DFT results

* a-SiO₂/a-InGaZnO₄ stack (model 2), O vacancy with added 2 F (charge 0; 2.0 Å into the amorphous InGaZnO4 from the interface; nearest its centre are F at 1.0 Å, F at 1.6 Å and In at 1.9 Å) in a stack: PBEsol on HSE06 geometries (remark: atoms' shifts narrowly missed their lab check; one small model of the interface) defect-induced Zn 2p BE shift in the initial-state approximation (one atom, 4.6 Å from the defect center) 0.07 eV
* tetragonal niobium trialuminide (Al₃Nb) (space group No. 139), off-center substitutional Cl at the Nb site, D0₂₂ phase: PBEsol + defect scattering theory (remark: not checked against measurements; only the initial slope, as a whole at.% may add far less) direction-averaged residual resistivity per atomic percent in the dilute limit 107 μΩ cm per at.%